[HSE12s+SOC] Ca2La2Pd2CuAg in Cm: average DOS within approximately ±0.2 eV of the Fermi level = 0.575 states/eV per atom
[GGA-PBEsol] Zr6FeSb2 in No. 189: average DOS within approximately ±0.2 eV of the Fermi level = 1.021 states/eV per atom, G_VRH = 65.82 GPa, Young's modulus E in the Hill approximation = 168.1 GPa, second-order elastic constant C11 = 212.1 GPa, second-order elastic constant C12 = 94.89 GPa, second-order elastic constant C13 = 80.93 GPa
[r²SCAN+SOC] LaGa3 in No. 139 (remark: doubtful: it includes the strain energy of another functional's geometry): formation enthalpy = -0.49 eV/atom
[r²SCAN] HfHgGa2 in No. 123 (remark: without LO-TO splitting): ω_max(Γ) = 186 1/cm
[SevenNet-l3i5 (machine-learned potential)] La4Pt2Pd2As3P in No. 8, Cm ordering: compression modulus = 95 GPa
[HSE12s] TaZnAl2 in No. 123 (remark: without LO-TO splitting): ω_max(Γ) = 336 1/cm
[HSE06] Cd4Zn2S3Te3 in No. 8, +0.5% biaxial strain parallel to (001): cell volume per atom = 28.1 Å³ per atom
[r²SCAN] Mg8Pd2Ag4SnSi in No. 12, under 3 GPa pressure: cell volume per atom = 17.2 Å³ per atom
[MS-PBEl] Mn2PdAl3 in No. 123, ↑↓↑↓ spin stacking of (110) planes: net spin moment = 0.00 μB/atom
[r²SCAN] Ga5AsSb4 in No. 82, -0.75% biaxial strain parallel to (110): cell volume per atom = 27.2 Å³ per atom
[GGA-PBEsol] Cu2HgSiSSe3 in Cm (remark: doubtful: the gap is so narrow that the bands may be crossed or inverted): calculated smallest direct gap = 0.132 eV
[r²SCAN] Pt7Pd in No. 225, +0.75% biaxial strain parallel to (001): cell volume per atom = 15.3 Å³ per atom
[HSE06] Cs4Na2SbP in No. 187: calculated smallest direct gap = 0.928 eV
[PET-OMat-S (machine-learned potential)] Hf3Co4Ge4 in No. 71: lowest ω_opt(Γ) (< 0 if imaginary) = 83.22 1/cm
[PET-OMat-S (machine-learned potential)] Ta7Ni in No. 229: formation enthalpy = 0.01 eV/atom
[r²SCAN] TaWSi in No. 189: cell volume per atom = 15.3 Å³ per atom